formula, symmetry, functional, remark, result
Ni9MgO10, P-1, r2SCAN+U, the magnetic order is undecided, largest atomic moment 1.67 μB; magnetisation 0.13 T; lead of parallel spins over the best other order -99 meV per magnetic atom
Ti5NbMn4, P4/mmm, r2SCAN, the magnetic order is undecided, largest atomic moment 2.20 μB; magnetisation 0.00 T; size of the spin polarisation at Fermi level 0.00 %